DFT results

Al<sub>3</sub>CoNb<sub>2</sub> in R-3m by DFT (r2SCAN) => calculated band gap E<sub>g</sub> 0.0 eV
ScLaP<sub>2</sub> in R-3m by hybrid DFT (HSE06) => calculated band gap E<sub>g</sub> 0.0 eV
ordered ZnS<sub>0.375</sub>Se<sub>0.5</sub>Te<sub>0.125</sub> in P4/mmm by DFT (PBEsol) => calculated band gap E<sub>g</sub> 0.0 eV
Mo<sub>2</sub>HfSe<sub>8</sub> in P-3m1 by MVS => calculated band gap E<sub>g</sub> 0.6 eV